DFT results

| compound | space group | theory | result |
|---|---|---|---|
| Ca$_{2}$Mg$_{2}$Zn | Cmc2$_{1}$, #36 | r2SCAN | Ca 3d PDOS at E$_{F}$ (states/eV/Ca atom) 0.67; Zn 3d PDOS at E$_{F}$ (states/eV/Zn atom) 0.005 |
| Na$_{2}$Y$_{2}$NpSe$_{6}$ | C2/m, #12 | r2SCAN+rVV10 shifted to the HSE06 gap | refractive index at 589 nm normal to the ab plane 2.35; n (E ∥ a, λ = 589 nm) 2.61; refractive index at 589 nm for light polarized along b 2.62 |
| C$_{9}$H$_{24}$CoNP$_{2}$S | P$\bar{1}$, #2 | r2SCAN+rVV10 | E$_{hull}$ 123 meV atom⁻¹; cohesive energy E$_{c}$ 3.99 eV atom⁻¹; ρ$_{calc}$ 1.45 g/cc |
| BaSrPtAu | P3m1, #156 | r2SCAN | volume-specific absorption cross-section σ$_{abs}$/V of a small sphere in H₂O (400–700 nm) 25 μm²/μm³; volume-specific absorption cross-section σ$_{abs}$/V of a small sphere in H₂O (700–1350 nm) 9.4 μm²/μm³ |